{"compound": "Al (110) on top of Ba3As14 (010)", "method": "r2SCAN+rVV10", "smallest cross-interface atomic separation [Å]": 2.53, "interfacial dipole shift [eV]": -0.210}
{"compound": "NiTiO3 (10-11) on top of rhombohedral Al2O3 (01-12)", "method": "r2SCAN+rVV10", "work of separation [J m⁻²]": 1.53, "smallest cross-interface atomic separation [Å]": 1.82, "interfacial dipole shift [eV]": 0.175}